DFT results

* KBa2BiO5 [#71]: LAK electron band mass 0.74 m₀
* Pb5TaSb3O15 [#156]: r²SCAN electron band mass 0.48 m₀
* LiAuF2 [#166]: rVV10 electron band mass 1.06 m₀
* Rh4Sb4SeS3 [#146], -1.5% (0001) biaxial strain: r²SCAN electron band mass 2.57 m₀
* WSSe [#156], +1.5% (0001) biaxial strain: rev-vdW-DF2 electron band mass 0.43 m₀
* Ca3GeO5 [P-43m], -1.5% biaxial strain in the (001) plane: LDA electron band mass 0.43 m₀
* Li2TaBiO6 [R3]: mTASK electron band mass 0.63 m₀
* CdCN2 [#166], -2.4% (0001) biaxial strain: vdW-DF3-opt1 electron band mass 0.71 m₀
* CdZn3O4 [#8], in the MgZn3O4 lattice: r²SCAN electron band mass 0.16 m₀
* C2H6Hg2O6S2 [#15], under an applied pressure of 3 GPa: HSE06+D3(BJ) electron band mass 0.65 m₀
* Ag4Cd2SiGeSe4Te4 [#5]: r²SCAN electron band mass 0.10 m₀
* Pb4HgS5 [R-3m]: r²SCAN (remark: doubtful) electron band mass 0.25 m₀
* Pb4GaTaO8 [Cmmm], at 2 GPa: GGA-PBEsol electron band mass 0.33 m₀
* Cd7BeS6Se2 [#156], -1% (11-20) biaxial strain: r²SCAN electron band mass 0.17 m₀
* CaPbTeO6 [#149]: TASK electron band mass 0.57 m₀
* In6TeSe2S3 [#156]: r2SCAN+D3(BJ) electron band mass 0.14 m₀
* Zn2ScAl3O8 [Cm]: GGA-PBEsol electron band mass 0.37 m₀
* Mg2CdHgTe4 [#82], +1.5% (001) biaxial strain: GLLB-SC electron band mass 0.16 m₀
* Cs2PbF2I4 [#139]: r²SCAN electron band mass 0.44 m₀
* KAlHf2O6 [Amm2]: GGA-PBEsol electron band mass 0.49 m₀
* Bi2OS2 [#129], -2.25% biaxial strain parallel to (001), zero out-of-plane strain: rev-vdW-DF2 electron band mass 0.22 m₀
* As3Cl14Br [#87]: GGA-PBEsol electron band mass 0.38 m₀
* Ba2SeH2 [I4/mmm], +0.8% uniaxial strain along [100]: GGA-PBEsol electron band mass 0.45 m₀
* BaSi7P10 [P1]: SCAN electron band mass 0.35 m₀
* Sn2S3Se [#156]: r2SCAN+rVV10 electron band mass 0.37 m₀
* PF3 [#40]: LDA electron band mass 1.64 m₀
* Au2CdSiS3Te [#8]: r²SCAN electron band mass 0.51 m₀
* C5H5NO3 [P-1]: HSE06+D3(BJ) (remark: doubtful) electron band mass 2.88 m₀
* HfO2, sheet: GGA-PBEsol electron band mass 1.44 m₀
* hexagonal GaP, shear strain of +3.38% between the [1-100] and [11-20] directions: PBEsol+D3 electron band mass 0.32 m₀; vs measured: unstrained GaP (zincblende, F-43m): electron mass 0.35 m_e (X minimum)
* ZnTe [#181], under an applied pressure of 6 GPa: HSE electron band mass 0.24 m₀; vs measured: ZnTe (F-43m) at ambient pressure: electron mass 0.124 m_e
* B2Al5As4P3 [#160]: r²SCAN electron band mass 0.19 m₀